First-principles data

monoclinic Mg₆SeSTe₄ (Cm, #8) by HSE => ΔEf -1.16 eV/atom
monoclinic Pb₅SnSe₆ (P2/m, #10) by r2SCAN-L (remark: doubtful: it includes the strain energy of another functional's geometry) => ΔEf -0.63 eV/atom
Ti2InGa (P4/mmm) by r2SCAN+D3(BJ) => ΔEf -0.42 eV/atom
rhombohedral ordered Sn₁.₅Ge₀.₅O₃ (R3, #146) by rev-vdW-DF2 => ΔEf -1.59 eV/atom
tetragonal Nb₅S₄ (I4/m, #87) by HSE (remark: doubtful: it includes the strain energy of another functional's geometry) => ΔEf -1.04 eV/atom
monoclinic HfZr₂O (C2/c, #15) by GGA-PBEsol => ΔEf -1.48 eV/atom
CaYCu2Ge2 (P-3m1) by WC (remark: doubtful: it includes the strain energy of another functional's geometry) => ΔEf -0.59 eV/atom
tetragonal PbSn₄Te₅ (I4/m, #87) by MS0 (remark: doubtful: it includes the strain energy of another functional's geometry) => ΔEf -0.27 eV/atom
tetragonal Sc₄O₅ (I4/m, #87) by DFT-LDA (remark: doubtful: it includes the strain energy of another functional's geometry) => ΔEf -3.76 eV/atom
orthorhombic Sc₆IrCo₅ (Cmmm, #65) by HSE (remark: doubtful: it includes the strain energy of another functional's geometry) => ΔEf -0.61 eV/atom
YCuP (P-6m2) by GGA-PBEsol => ΔEf -1.10 eV/atom
monoclinic Cd₂Ta₂O₇ (C2/m, #12) by SevenNet-l3i5 (machine-learned potential) => ΔEf -2.22 eV/atom